Calculated properties

Formula, Case, Method, Remark, Energy of the heaped or upright form less the flat-lying form [eV]
6-atom cobalt nucleus on the clean MgO(100) surface, unreacted with the surface, rev-vdW-DF2, the same calculation in r2SCAN+rVV10 missed its lab check; the flat form isn't level, -1.26
2-atom gold nucleus on α-cristobalite SiO2(101) bearing 4.9 single (non-geminal) silanols per nm², unreacted with the surface, r2SCAN+rVV10, this method missed its lab check; may include a change of the surface itself; the flat form isn't level, -0.16
"Cu6 on S-deficient monolayer MoS2 (freestanding, one S vacancy per 16 top S sites)", unreacted with the surface, r2SCAN+rVV10, this method missed its lab check; the flat form isn't level, -1.33
Ir_5 cluster on the clean m-HfO2(-111) surface, unreacted with the surface, r2SCAN+rVV10, this method missed its lab check; the flat form isn't level, -0.53
a 4-atom Ti cluster on monolayer WS2, unreacted with the surface, rev-vdW-DF2, the same calculation in r2SCAN+rVV10 missed its lab check, -0.06
Au5 cluster on Ru(0001), unreacted with the surface, r2SCAN+rVV10, "this method missed its lab check; a larger cell may hold a lower, longer shape", 0.50
6-atom iron nucleus on the clean TiN(100) surface, unreacted with the surface, RPBE, the same calculation in r2SCAN+rVV10 missed its lab check, -0.75
a 4-atom Pd cluster on bare GaN(10-10), unreacted with the surface, DFT-PBEsol, the same calculation in r2SCAN+rVV10 missed its lab check, 0.08